Simulation summary

Q: What does HSE06-D3(BJ)//r2SCAN+rVV10 give for the reaction GeH3SiH3(g) → GeH2SiH3* + H* (dissociative adsorption) at neighbouring atoms of two dimers in one row (bare Ge and bare Ge) on clean Ge(001)-2×1 (2.56 nm² cell) (remark: not checked against measurements)?
A: The adsorption energy before reaction (negative if bound) is -0.78 eV and the reaction energy (from the separated reactants to the product) is -1.75 eV.

Q: What does rev-vdW-DF2 give for the band of the rock of CH3 bonded to C (mixed with the twist of CH2 bonded to C and Zn; 2 modes per cell) at the reacting site after the step Hf-O-H* + ZnEt2 → Hf-O-ZnEt* + C2H6 (earlier: HfCl4 binds at O-H and loses Cl as HCl, then H2O replaces the grafted group's Cl with OH, releasing HCl (three times)) on α-cristobalite SiO2(101) with 4.9 single silanols per nm² (1.6 nm² cell) (remark: such values missed their lab check in r2SCAN+rVV10; the product may have lower forms)?
A: The harmonic wavenumber (intensity-weighted mean) is 928 cm-1.

Q: What does hybrid DFT (HSE06) give for antimony incorporated on the hafnium sublattice in hafnon (HfSiO4) (N↑ − N↓ equivalent to 0 μB at q = +1 and 1 μB at q = 0) (remark: one charge is never the lowest (negative U); from an extrapolated curve; such barriers missed their lab check, and real ones can be far lower)?
A: The classical capture barrier from the configuration-coordinate curves (electron capture at charge +1) is 1.17 eV.

Q: What does DFT (r2SCAN) give for Sn segregated to the coincidence interface between Cu(111) and W(110) (replacing the most compressed Cu, coverage one solute atom per 1.11 nm², 10:8 matching of surface cells, rotation 5.3°, W strain -0.3% and -2.3%) (remark: not checked against measurements; an idealized interface, with no sites tried inside the W)?
A: The segregation energy from a substitutional site in bulk Cu (negative if bound) is -0.03 eV.

Task: estimate the optB88-vdW//rev-vdW-DF2 result for Ni(iPr-amd)2 adsorbed on Al/Ni-terminated NiAl(110) precovered with 4.9 C2H5 per nm² (1.64 nm² cell, iPr-amd: N,N'-diisopropylacetamidinate) (remark: the same calculation in rev-vdW-DF2 missed its lab check on clean surfaces).
Answer: adsorption energy (negative if bound) -1.34 eV

Q: What does RPBE on r2SCAN geometries give for Mn impurity in V2N (space group P-31m, #162) (rich limits from the elemental reference phases or the onset of spontaneous vacancy formation, neglecting secondary compound phases) (remark: not checked against measurements; this route is in doubt)?
A: The equilibrium activation energy of diffusion as an interstitial, from its most stable site (V-rich) is 3.88 eV and the equilibrium activation energy of diffusion as an interstitial, from its most stable site (N-rich) is 5.16 eV.

Task: estimate the RPBE on r2SCAN geometries result for Ti impurity in HfC (space group Fm-3m, #225) (rich limits from the elemental reference phases or the onset of spontaneous vacancy formation, neglecting secondary compound phases) (remark: the same calculation in r2SCAN missed its lab check; this route is in doubt).
Answer: equilibrium activation energy of diffusion by Hf vacancies, from its most stable site (Hf-rich) 12.11 eV and equilibrium activation energy of diffusion by Hf vacancies, from its most stable site (C-rich) 10.99 eV

Q: What does HSE06 on r2SCAN geometries give for anatase TiO2 (I41/amd) with Sb on 6.25% of the Ti sites (1.8×10²¹ cm⁻³) (periodic array of neutral dopants, at the undoped r2SCAN lattice, no spin-orbit coupling) (remark: not checked against measurements)?
A: The dopant scattering potential for electrons (rms matrix element times cell volume, between states 0.66 Å⁻¹ apart and 0.12 eV from the band edge) is 52 eV Å³.

Q: What does CCSD(T)//ωB97X-D3(BJ) give for the gas-phase dissociative electron attachment e⁻ + Hdmamp → (CH3)2NCHC(CH3)2OH⁻ + H (parent molecule: 1-dimethylamino-2-methyl-2-propanol) (remark: not checked against measurements)?
A: The thermochemical threshold energy at 0 K is 3.65 eV.

Q: What does binary-encounter-Bethe (BEB) theory on G0W0 levels//ωB97X-D3(BJ) give for gaseous GeF3(NH2) (name: aminotrifluorogermane) (remark: not checked against measurements)?
A: The electron energy at the peak of the ionization cross section is 102 eV.

Q: What does harmonic transition-state theory on rev-vdW-DF2 give for the surface step Ir(acac)3* → Ir(acac)2* + acac* on a slab of Ir(211) carrying 1.1 preadsorbed acetylacetonate per nm² (1.82 nm² cell, acac: acetylacetonate) (remark: this method missed its lab check on clean surfaces' barriers; any barrier to entering the layer is left out; DFT didn't follow the whole path; may be too fast, as any rise to the separated fragments isn't counted)?
A: The log10 of the reaction probability per collision from the gas (300 °C, if the layer doesn't block it) is 0.0.

Task: estimate the LDA + Kubo-Greenwood on PBEsol geometries result for randomly placed Rh atoms on Al sites in Al (space group Fm-3m) (2.9 per 100 lattice sites, atoms at rest, averaged over directions).
Answer: residual resistivity 9.4 μΩ cm and residual resistivity per defect concentration 3.3 μΩ cm per % of sites

Task: estimate the HSE06 on r2SCAN geometries result for an O atom (bonded to 3 Ga; 3.72 Å from the defect) at an O vacancy (charge +2; the missing O was bonded to 2 Ga and 1 Zn; nearest metals Ga at 2.3 Å, Zn at 2.3 Å, Ga at 2.4 Å, Ga at 3.1 Å and Ga at 3.4 Å) in amorphous Ga-Zn mixed oxide with a molar Ga-to-Zn ratio of 2:1 (remark: such values missed their lab check; a learned potential made the glass).
Answer: quadrupole coupling C_Q of ¹⁷O 6.14 MHz

Task: estimate the DFT (r2SCAN) result for an In atom (with a share of the trapped electrons; neighbours O at 2.09, 2.15, 2.16 and 2.27 Å; nearest metal In at 2.87 Å; 1.8 Å from the defect) at an O vacancy (charge 0; the missing O was bonded to 3 In and 1 Ga; nearest metals In at 1.8 Å, In at 2.0 Å, Ga at 2.1 Å, In at 2.7 Å and Ga at 3.7 Å) in amorphous In-Ga mixed oxide with a molar In-to-Ga ratio of 3:1 (remark: such values missed their lab check, which had only other elements; a learned potential made the glass; it may ionize in a larger cell).
Answer: quadrupole coupling C_Q of ¹¹⁵In 154 MHz and field-gradient asymmetry η 0.73

Task: estimate the DFT (PBEsol) result for the band of the S-C stretch of CH2 bonded to C and S (one mode per cell) at the reacting site after the step OH* + EtSH → SEt* + H2O on hydroxyl-terminated monoclinic HfO2(-111) with 2.3 terminal and 2.3 bridged OH per nm² (slab model with a cell area of 1.3 nm²) (remark: not checked against measurements; the product may have lower forms).
Answer: infrared intensity (per cell, field normal to the surface) 0.0 km/mol

Q: What does DFT (r2SCAN) give for an In atom (bonded to 5 O; 3.70 Å from the defect) at interstitial H (charge -1; as H on metal; nearest metals In at 1.8 Å, In at 2.0 Å, Zn at 2.9 Å, Zn at 3.1 Å and In at 3.4 Å) in amorphous In-Zn mixed oxide with a molar In-to-Zn ratio of 2:1 (remark: not checked against measurements; a learned potential made the glass; usually not the lowest form at this charge; without the cell's charged background, about 0.2 eV higher per unit of positive charge; with the core hole its sign may differ)?
A: The initial-state In 1s binding-energy shift (relative to its element's mean in the defect-free film) is 0.15 eV and the initial-state In 1s binding-energy shift (relative to the same atom without the defect) is -0.02 eV.